crystal  space group  method  effective LO phonon energy ħω_LO [meV]
ZnIr2S4  Fd-3m  DFT-r2SCAN  23